Computed values

## Cu$_{2}$SnSeS$_{2}$ (Cc)
r2SCANh results
volume: 21.0 Å³/atom

## Ti$_{4}$Ru$_{2}$CoCu (Amm2)
r2SCAN results
volume: 14.0 Å³/atom

## Cu$_{2}$HfSSe$_{2}$ (C2/m)
WC results
volume: 19.6 Å³/atom

## Mg$_{3}$Ni$_{2}$PdGa$_{3}$ (P$\bar{6}$), uniaxial strain ∥ [11$\bar{2}$0]: -1%
PET-OMat-S (machine-learned potential) results
volume: 15.6 Å³/atom